crystal  symmetry  case  method  remark  result
Na2Te  Fm-3m  (110) surface, ending in half a plane of Na2Te over Na2Te, from the bulk band edges  HSE06  -  CBM depth below vacuum 2.18 eV
MgMnRh4Ga2  P4/mmm  (0 0 1) surface plane, terminated by half a layer of MgGa, with 2 Rh beneath  r²SCAN  -  γ_surf 2.20 J m⁻²
Hg2CdZnS4  I-42m  Li on Hg's site  HSE06  -  trap level E_t − E_v (+/−) 0.36 eV; trap depth E_c − E_t (+/−) 1.01 eV
scheelite lutetium niobate  -  W-for-Nb substitution  HSE06  further charges may be stable  trap level E_t − E_v (+/0) 3.90 eV; donor ionization energy (+/0) 1.45 eV
Sc3In3ZrSe8  R-3m  Hf on Sc's site  r2SCAN+rVV10 with HSE06 band edges  -  trap level E_t − E_v (+/0) 0.28 eV; donor ionization energy (+/0) 0.01 eV
Sr2GeO4 (strontium orthogermanate)  P2_1/c  (0 0 1) surface plane, SrO-terminated, with O beneath, from the bulk band edges  r²SCAN  -  ionization energy 4.68 eV
GaAl3O6  P-1  Mg-for-Al substitution, 2i site, fractional coordinates 0.32, 0.08, 0.68, growth regime where this defect forms most readily  r2SCAN with HSE06 band edges  further charges may be stable  formation energy with the Fermi level at midgap 0.39 eV
purple plague (AuAl2)  Fm-3m  dilute solid solution of sulfur  r²SCAN  it replaces Au; with a chemical potential of -1.45 eV for the replaced atom  enthalpy of solution from the pure element -0.23 eV
Fe3Ga2  R-3m  (0001) surface plane, terminated by half a layer of Fe, with Ga beneath  r²SCAN  -  magnetic moment within the atomic spheres of the uppermost Fe atoms 2.85 μB
CrCoP  Pnma  (1 0 0) surface plane, Cr-terminated, with Co beneath  r²SCAN  -  mean surface excess energy per unit area 1.96 J m⁻²; average isotropic surface stress (positive = tensile) -0.4 N/m
CaPd5P2  Immm  Ca–Pd antisite pair, charge: 0  r²SCAN  ends as another defect, in which an exchanged atom lies far from the site that it was given  energy cost of swapping two nearby atoms 2.28 eV
InTe  Pm-3m  (210) surface, ending in half a plane of In over Te  r2SCAN+rVV10  -  azimuthally averaged tensile surface stress 0.0 N/m
zinc-blende SiGe  F-43m  pair made of a Ge vacancy and a H interstitial, ordered alloy structure  HSE06  v_Ge–H_i(-2) can rearrange into a lower defect; v_Ge–H_i(-3) can rearrange into a lower defect; at or just beyond a band edge in HSE06  trap level E_t − E_v (2−/3−) 1.18 eV; trap depth E_c − E_t (2−/3−) -0.08 eV
Ba4Al5  P63/mmc  (0001) surface, ending in Ba over Al  r²SCAN  -  azimuthally averaged tensile surface stress 0.4 N/m
Zn0.65Mg0.35WO4  P2/c  substitutionally disordered alloy  r²SCAN  -  E_form -2.32 eV per atom
Bi2CoMnO6  C2/c  -  r2SCAN+U  -  E_form -1.51 eV per atom
theta-CuGa2  -  Cu–Ga antisite pair, charge: 0  r²SCAN  -  energy cost of swapping two nearby atoms 0.85 eV
Pu5Si3  I4/mcm  neutral Si vacancy, Wyckoff position 4a at (0, 0, 0.25), Si-rich limit  r²SCAN  Another defect let the crystal relax to a form that is 8 meV per atom lower, so the crystal may be unstable, though in a metal so small a gain may come from the sampling of k-points  formation energy E_f 1.90 eV
MnP-type nickel monosilicide  Pnma  dilute solid solution of phosphorus  r²SCAN  it replaces Si  dissolution enthalpy under solute-saturated conditions 0.18 eV; volume change -0.1 Å³ per solute atom
B3 magnesium sulfide  -  F-for-S substitution  HSE06  -  trap level E_t − E_v (+/0) 3.62 eV; donor ionization energy (+/0) 0.91 eV; acceptor ionization energy (0/−) 3.73 eV; trap depth E_c − E_t (0/−) 0.80 eV
Y2MoO6  P42/mnm  (001) surface, ending in Y over 2 O  r²SCAN  -  azimuthally averaged tensile surface stress 2.6 N/m
La8Nb7O22  Ccc2  (0 1 0) surface plane, NbO2-terminated, with La2O2 beneath  r²SCAN  -  Δz of surface Nb (positive away from the slab center) -0.02 Å; Δz of surface O (positive away from the slab center) 0.10 Å
Hf2ON2  P1  Si-for-N substitution, crystallographic site 1a located at 0.74, 0.49, 0.95  r2SCAN with HSE06 band edges  further charges may be stable  trap level E_t − E_v (3+/+) 1.57 eV; trap depth E_c − E_t (3+/+) 1.59 eV; trap level E_t − E_v (+/0) 2.78 eV; donor ionization energy (+/0) 0.38 eV; acceptor ionization energy (0/−) 2.97 eV; trap depth E_c − E_t (0/−) 0.19 eV
KNaNdTaO5  P4/nmm  Na-on-K antisite defect, under the most favorable growth conditions for the defect  r2SCAN with HSE06 band edges  -  formation energy with the Fermi level at midgap 0.52 eV